When ordered In₀.₅Ga₀.₅N in P3m1, no. 156 is calculated with DFT (LDA), the wavenumber of the lowest-lying optical phonon at the Brillouin zone centre (negative if imaginary) is 106.0 1/cm.
When ZnSn₂O₃ in Cmme, no. 67 is calculated with DFT (LDA), the wavenumber of the lowest-lying optical phonon at the Brillouin zone centre (negative if imaginary) is 27.48 1/cm.
We ran DFT-PBEsol on Ba₂S₃ in I4₁md, no. 109 (+3% uniaxial strain along [001]) and found that its wavenumber of the lowest-lying optical phonon at the Brillouin zone centre (negative if imaginary) is 32.12 1/cm, its average high-frequency dielectric constant is 5.629 and its n_avg (long-wavelength limit, mean over directions) is 2.373.
We ran DFT (LDA) on half-Heusler SnNiTi and found that its wavenumber of the lowest-lying optical phonon at the Brillouin zone centre (negative if imaginary) is 232.3 1/cm.
When HgZn₂S₃ in P3m1, no. 156 is calculated with MACE-MPA-0 (machine-learned potential), the wavenumber of the lowest-lying optical phonon at the Brillouin zone centre (negative if imaginary) is 20.85 1/cm.
When Cd₆S₅Se in Cm, no. 8 is calculated with Stillinger-Weber (force field), the wavenumber of the lowest-lying optical phonon at the Brillouin zone centre (negative if imaginary) is 82.45 1/cm.
We ran DFT-PBEsol on Cu₃AuO₂ in R3̄m, no. 166 and found that its wavenumber of the lowest-lying optical phonon at the Brillouin zone centre (negative if imaginary) is 65.66 1/cm.
We ran DFT-PBE on a freestanding sheet of WSeTe (+2% biaxial strain in its plane) and found that its wavenumber of the lowest-lying optical phonon at the Brillouin zone centre (negative if imaginary) is 134.6 1/cm.
We ran MACE-MPA-0 (machine-learned potential) on RhK₂F₆ in P3̄m1, no. 164 and found that its wavenumber of the lowest-lying optical phonon at the Brillouin zone centre (negative if imaginary) is 13.01 1/cm.
We ran DFT-PBEsol on ordered In₀.₈Ga₀.₂P₀.₆Sb₀.₄ in Cm, no. 8 and found that its wavenumber of the lowest-lying optical phonon at the Brillouin zone centre (negative if imaginary) is 28.29 1/cm.
We ran DFT (r2SCAN) on CaCl2-type PtO₂ (-1.2% biaxial strain in the (001) plane) and found that its wavenumber of the lowest-lying optical phonon at the Brillouin zone centre (negative if imaginary) is 178.9 1/cm.
We ran DFT-PBEsol on Si-XII (-0.5% biaxial strain in the (0001) plane) and found that its wavenumber of the lowest-lying optical phonon at the Brillouin zone centre (negative if imaginary) is 116.5 1/cm.
We ran GFN1-xTB (tight binding) on ordered InP₀.₄As₀.₆ in Imm2, no. 44 and found that its wavenumber of the lowest-lying optical phonon at the Brillouin zone centre (negative if imaginary) is 14.63 1/cm.
When GaIn₅As₅Sb in P3m1, no. 156 is calculated with PET-MAD-S 1.6 (machine-learned potential), the wavenumber of the lowest-lying optical phonon at the Brillouin zone centre (negative if imaginary) is 27.41 1/cm.
When MgScSe2I in I-4m2 is calculated with DFT (LDA), the wavenumber of the lowest-lying optical phonon at the Brillouin zone centre (negative if imaginary) is 12.45 1/cm.
We ran DFT-PBEsol on ordered Sc₀.₅Al₀.₅N in P3m1, no. 156 and found that its wavenumber of the lowest-lying optical phonon at the Brillouin zone centre (negative if imaginary) is 207.4 1/cm.